According to HSE06, the As_i defect in macedonite (lead titanium oxide) (remark: a lower state may be missing; a further charge may be stable; this method missed its lab check) has a maximum stable charge state of 5 e and a lowest stable charge state of -1 e.

According to ωB97M-V/SMD//B3LYP-D4 with no outer waters, the aqueous species Al(C2H3O2)(OH)(H2O)4⁺ (octahedral, singlet, ligand bound by 1 carboxyl O; ligand, in any protonation state: acetate) has a ligand carboxyl O–Al Wiberg bond order of 0.43, a WBO(Al–OH) of 0.59, a lowest Al–H2O bond order (Wiberg) of 0.33 and an Al–H₂O Wiberg bond order (highest value) of 0.35.